DFT results

Crystal, Symmetry, Theory, Result, observed
La6Zn4O13, "Cm, no. 8", r2SCAN+U, ΔEf -2.95 eV per atom, -
(210)-oriented ramsdellite-type TiO2 surface, -, DFT (r2SCAN), surface energy per unit area 0.72 J m⁻², "TiO2 (rutile, P42/mnm): mean surface energy = 2.2 J/m² (surface enthalpy)"
(010)-oriented ZrTc4Ge2 surface, "Cmmm, no. 65", DFT (r2SCAN), r²SCAN adsorption energy E_ads of molecularly adsorbed N2 -0.67 eV, -
Li2Cu2Mg2PH4Cl9, "P1, no. 1", DFT (r2SCAN), density ρ 2.41 g cm⁻³; E_compound − E_competing phases 34 meV/atom; cohesive energy of the solid 3.18 eV per atom, -